Simulation summary

DFT-PBEsol gives Rh substituting for Co in LaCoAl (Pbcm) (1 in 8) an energy of substitution of -1.20 eV.

DFT (r2SCAN) gives mercury at the aluminum position (Hg_Al) (site 2 of 3) in Al3B5P5As3 (P3m1) (1 out of 9) an energy of substitution of 2.13 eV.

optB88-vdW gives antimony at the ruthenium position (Sb_Ru) in B2 VRu (1 out of 16) (remark: doubtful: it includes the strain energy of another functional's geometry) an energy of substitution of 2.06 eV.

DFT-PBEsol gives titanium at the tin position (Ti_Sn) in fluorite-type PtSn2 (Fm-3m) (1 out of 16) (remark: doubtful) an energy of substitution of -0.67 eV.

vdW-DF-cx predicts that B substituting for Al in AgAlO2 (Pna21) (1 in 8) (remark: doubtful: it includes the strain energy of another functional's geometry) has an energy of substitution of 1.43 eV.

DFT (LDA) predicts that Ag substituting for Cu (site 1 of 4) in Mg3YCu8 (Cm) (1 in 24) (remark: doubtful: it includes the strain energy of another functional's geometry) has an energy of substitution of 0.23 eV.

hybrid DFT (HSE06) predicts that V substituting for Ta (site 4 of 5) in Ta7Mo (Pmmm) (1 in 28) has an energy of substitution of 0.32 eV.

PET-OMAD-S (machine-learned potential) gives zinc at the gallium position (Zn_Ga) in LaPdGa (P31m) (1 out of 9) an energy of substitution of 0.55 eV.